Computed values

amorphous In-Ga-Zn oxide (In:Ga:Zn = 5:1:3), O atom (bonded to 2 In, 1 Ga and 1 Zn; 2.84 Å from the defect) at interstitial H (charge +1; as a hydroxyl; nearest metals Zn at 2.2 Å, Ga at 2.5 Å, In at 2.7 Å, In at 2.7 Å and In at 2.7 Å)
functional: LAK on r²SCAN geometries
remark: such values missed their lab check; a learned potential made the glass; the structure isn't a minimum in HSE06
¹⁷O QCC (C_Q): 2.58 MHz

clean (010) face of orthorhombic NiSi (Pnma, shortest axis b), W atom (in Cl3OW; bonded to O and 3 Cl, and to Si of the surface) of reacted WOCl4 (split into Cl3OW (on Ni and Si) and Cl (on Si)), 0.89 nm⁻² coverage
functional: r²SCAN ΔSCF on r²SCAN+rVV10 geometries
remark: its lab check passed, but had no case like this; the thin slab distorts; the surface is metastable, as it has a lower form; its calibration, in a metal, may not carry over; other products may be lower; less sure for a transition metal in a compound
W 4f7/2 core-electron binding energy (CEBE) from E_F on a scale anchored to one measured line: 32.21 eV

the gas-phase dissociation WOI2 → WOI + I
functional: CCSD(T)//ωB97X-D3(BJ)
remark: not checked against measurements; some of this molecule's thresholds have a large triples correction
D_0: 3.29 eV

bare Si(100), with buckled dimers (p(2×2)), reaction BCl3 → BCl2* + Cl* (dissociative adsorption), 1.18 nm² cell
functional: r²SCAN+rVV10
B–Si interatomic distance for the new bond in the product structure: 2.01 Å
Cl–Si interatomic distance for the new bond in the product structure: 2.09 Å